r2SCAN+U predicts that LiCo3Fe7GeO16 [R3m] has an atomic volume of 10.7 A^3/atom.
r2SCAN predicts that 6H-SiC [P6_3mc] has a formation energy per atom of -0.30 eV atom⁻¹. As measured, it has a formation enthalpy of -65.2 kJ/mol (6H, 298 K).
r2SCAN+U predicts that Cr4Ti5Si3O20 [P1] (remark: the magnetic order is undecided) has a magnetic moment per atom of 0.12 μB per atom.
r2SCAN+rVV10 gives In4Bi3Sb [I-42m] an atomic volume of 37.0 A^3/atom.